Simulation summary

Calculations on InSbSTe₂ in Imm2, #44 with OFR2 yield a D(E) averaged from about 0.2 eV below to about 0.2 eV above EF of 0.479 states/eV per atom.
With vdW-DF3-opt1, we obtain for B20 PtAl in P213 (+1.5% uniaxial strain along [110]) a D(E) averaged from about 0.2 eV below to about 0.2 eV above EF of 0.214 states/eV per atom.
With r2SCAN meta-GGA, we obtain for Y3PdIn5 in P-62m (+1.5% uniaxial strain along [1-100]) a D(E) averaged from about 0.2 eV below to about 0.2 eV above EF of 0.297 states/eV per atom, an energy difference ΔE with respect to the unstrained lattice of 1.623 meV per atom and a uniaxial normal stress (compression negative) of 1.466 GPa.
Calculations on PtTaF6 in C2/m with BEEF-vdW yield a D(E) averaged from about 0.2 eV below to about 0.2 eV above EF of 0.496 states/eV per atom.